{"compound": "perovskite PrScO3(001)/tetragonal CuGaSe2(110) heterojunction, fit 2", "method": "r²SCAN+rVV10 with HSE06 band edges", "remark": "4f levels left out", "valence band lineup (film measured from the substrate) [eV]": -2.39, "conduction band lineup (film measured from the substrate) [eV]": 2.31}
{"compound": "orthorhombic As2O5(101)/hexagonal BN(0001) heterojunction", "method": "r²SCAN+rVV10 with HSE06 band edges", "valence band lineup (film measured from the substrate) [eV]": -2.36, "conduction band lineup (film measured from the substrate) [eV]": -4.09}
{"compound": "trigonal HfS2(0001)/trigonal La2O2S(0001) heterojunction", "method": "r²SCAN+rVV10 with HSE06 band edges", "valence band lineup (film measured from the substrate) [eV]": -0.704, "conduction band lineup (film measured from the substrate) [eV]": -2.94}
{"compound": "tetragonal BaSrTi2O6(100) [perovskite (110)]/cubic CdTe(110) heterojunction", "method": "r²SCAN+rVV10 with HSE06 band edges", "valence band lineup (film measured from the substrate) [eV]": -2.29, "conduction band lineup (film measured from the substrate) [eV]": -0.277}
{"compound": "R3m BaTiO3(11-20) on F-43m GaAs(110)", "method": "r²SCAN+rVV10 with HSE06 band edges", "valence band lineup (film measured from the substrate) [eV]": -3.60, "conduction band lineup (film measured from the substrate) [eV]": -1.24}
{"compound": "SiO2(101) (P4_12_12)/rhombohedral B(10-11) heterojunction", "method": "r²SCAN+rVV10 with HSE06 band edges", "valence band lineup (film measured from the substrate) [eV]": -6.06, "conduction band lineup (film measured from the substrate) [eV]": -0.559}
{"compound": "orthorhombic CaTiO3(100)/tetragonal CuGaS2(110) heterojunction", "method": "r²SCAN+rVV10 with HSE06 band edges", "valence band lineup (film measured from the substrate) [eV]": -2.91, "conduction band lineup (film measured from the substrate) [eV]": -1.16}
{"compound": "Fm-3m MgS(100) on I-42d CuGaS2(110)", "method": "r²SCAN+rVV10 with HSE06 band edges", "valence band lineup (film measured from the substrate) [eV]": -1.32, "conduction band lineup (film measured from the substrate) [eV]": 0.335}